First-principles data

trigonal Ga$_3$Sc$_2$AlN$_6$ [P3m1] | HSEsol | theoretical minimum direct energy gap 3.075 eV
Nb3Ta3Al2 [Pmm2], on the lattice of Nb3Mo3Al2 | GGA-PBE | mean density of states in a window of roughly ±0.2 eV centred on E$_F$ 1.375 states/eV per atom
NaCu2Br3 [Cmcm] | AM05 | formation enthalpy -0.67 eV/atom
rhombohedral AlMn$_3$Mg$_2$Te$_8$ [R$\bar{3}$m] | SevenNet-0 (machine-learned potential) (remark: without LO-TO splitting) | highest optical phonon frequency at Γ 251 1/cm
NaGaTe2 [I-42d] | r²SCAN | hole effective mass (harmonic mean over directions) 0.425 m₀
tetragonal AlMg [P4/mmm] | r²SCAN | Debye temperature Θ$_D$ from the average sound velocity 504.8 K
monoclinic Sc$_2$GeSiO$_7$ [Cm] | GGA-PBEsol (remark: doubtful) | hole effective mass (harmonic mean over directions) 2.961 m₀
monoclinic Al$_5$GaSb$_3$As$_3$ [Pm], +1% [001] uniaxial strain | GGA-PBEsol | lattice constant a 7.233 angstrom | unit cell dimension b 4.180 angstrom | lattice parameter c 10.35 angstrom | crystal density 4.215 g/cm³ | avg. NN distance r$_{NN}$ 2.533 angstrom | shortest center-to-vertex distance in the Ga coordination polyhedron 2.509 angstrom
cubic BiTaK$_2$O$_6$ [Fm$\bar{3}$m], in the K$_2$TaNbO$_6$ lattice | DFT-LDA | mean electronic dielectric constant ε$_∞$ 5.082 | long-wavelength index of refraction (isotropic average) 2.254 | double refraction (n$_e$ − n$_o$) 0.000
monoclinic Ni$_4$Pt$_4$GeSi$_7$ [Pm], biaxially strained by -1.2% in the (001) plane | SevenNet-0 (machine-learned potential) | strain energy 2.397 meV atom⁻¹ | avg. in-plane stress (+ = tension) -2.329 GPa
TaS2, sheet | GGA-PBEsol | DOS(E$_F$) 0.471 states/eV per atom | average two-dimensional elastic modulus E$_{2D}$ 101.5 N/m
Zn2PCl [P3m1], +2% biaxial strain in the (0001) plane | SevenNet-l3i5+D3(BJ) (machine-learned potential) | atomic volume 23.0 Å³ per atom
Cs2MgS2O6 [R-3m] | MACE-MPA-0+D3(BJ) (machine-learned potential) | Voigt–Reuss–Hill shear modulus 22.97 GPa | Young's modulus (Voigt–Reuss–Hill average) 58.92 GPa | C$_{11}$ 109.1 GPa | C$_{12}$ 46.49 GPa | C$_{13}$ 25.97 GPa | C$_{33}$ 44.03 GPa
orthorhombic SnCdCu$_2$Te$_2$S$_2$ [Fmm2] | GGA-PBEsol | maximum distance from Sn to its first-shell neighbors 2.745 angstrom
monoclinic HfGe$_3$O$_8$ [Pm] | GGA-PBEsol | Ge-site bond length averaged over the 5 nearest neighbours 1.853 angstrom
B2 AuMg, under 10 GPa pressure | PW91 | mean density of states in a window of roughly ±0.2 eV centred on E$_F$ 0.271 states/eV per atom | avg. Fermi velocity v$_F$ 13.59 10⁵ m/s